formula, symmetry, case, theory, remark, isotropic ³¹P hyperfine coupling a [MHz], axial ³¹P hyperfine coupling b (A∥ = a + 2b) [MHz]
zinc-blende InP, F-43m, "Ga on P's site, charge -1, spin 1/2, about C1 symmetry, nucleus: P with 4 In at 2.56 to 2.58 Å, 4.21 Å from the atom with the most spin", HSE, the isotropic part lacks core polarization, 81.5, 22.1
gallium monophosphide, -, "Ru_Ga defect, charge -1, spin 1, about C3v symmetry, nucleus: P with 1 Ru at 2.30 Å and 3 Ga at 2.33 to 2.37 Å, 2.3 Å from the atom with the most spin, mean of 3 alike", PBEsol on HSE06 geometries, the ground state is unsure; the isotropic part lacks core polarization; in a test radical the isotropic part was over 25% off the all-electron value, 50.4, 12.6